Crystal & Case & Theory & Remark & Activation barrier [eV] & E$_a$,rev (from an intermediate) [eV] & Overall barrier including desorption (largest rise from any state to a later one) [eV] \\
\hline
(2×1)-reconstructed Si(100) carrying one Cl on every dimer atom & etch step (*Ge)2(*SiCl)SiCl → the surface without it + SiCl2(g) (SiCl2 leaving, with its neighbour's Cl; Ge in place of two of the site's Si neighbours), 1.18 nm² cell & rev-vdW-DF2//r²SCAN+rVV10 & r2SCAN+rVV10 missed its lab check on barriers; for the first to leave a perfect terrace; the saddle may be that of another motion & 3.99 & 1.09 & 4.40 \\